Simulation summary

Calculations on a full inhibitor layer of imidazole (bound by imidazole → imidazole*) on a-SiO₂ (4.1 OH/nm²) (1.45 nm² supercell, coverage of 4.8 molecules/nm²) with r2SCAN+rVV10 (remark: one patch of a glass that a learned potential made; the slab has a lower form; this layer may not form) yield a maximum pinhole diameter after loss of the most weakly bound molecule of 4.2 angstrom.
Calculations on a Zr atom (in C9H17N2Zr; bonded to 2 N and 5 C, and to O of the surface) of reacted ZrCp(NMe2)3 (split into C9H17N2Zr (on O and Zn) and C2H6N (on Ga)) on bare amorphous InGaZnO4 (coverage 0.86 per nm²) with PBEsol ΔSCF on r2SCAN+rVV10 geometries (remark: its lab check passed, but had no case like this; one small patch, and a learned potential made the glass; its calibration, in a metal, may not carry over; other products may be lower; less sure, as electrons probably drifted into a level that the hole pulls down; less sure for a transition metal in a compound) yield a binding energy Eb of the zirconium 3d5/2 level with respect to the vacuum level of the surface without adsorbates (calibrated to one measured line) of 187.10 eV.
With r2SCAN+rVV10, we obtain for an isolated slab with 12 metal-atom layers built from bulk antipolar Pbca HfO₂ in the (201) orientation (indices based on a 10.0 × 5.2 × 5.0 Å unit cell, bare surfaces) (remark: not checked against measurements) a vertical distance from cation layer 1 to cation layer 2, counted from the surface and averaged over the upper and lower faces of 1.673 angstrom, a vertical distance from cation layer 2 to cation layer 3, counted from the surface and averaged over the upper and lower faces of 1.767 angstrom, a vertical distance from cation layer 3 to cation layer 4, counted from the surface and averaged over the upper and lower faces of 1.787 angstrom, a vertical distance from cation layer 4 to cation layer 5, counted from the surface and averaged over the upper and lower faces of 1.763 angstrom, a vertical distance from cation layer 5 to cation layer 6, counted from the surface and averaged over the upper and lower faces of 1.771 angstrom and a vertical distance from cation layer 6 to cation layer 7, counted from the surface and averaged over the upper and lower faces of 1.775 angstrom.
With harmonic transition-state theory on RPBE//rev-vdW-DF2, we obtain for the reaction HCl* + O* → OH* + Cl* on Si-terminated C54-TiSi2(111) (remark: a lower minimum lies just before the saddle) a log10 of the forward rate constant in s⁻¹ at 200 °C, per site at unit coverages of 10.7, a log10 of the forward rate constant in s⁻¹ at 300 °C, per site at unit coverages of 10.8 and a log10 of the forward rate constant in s⁻¹ at 400 °C, per site at unit coverages of 10.9.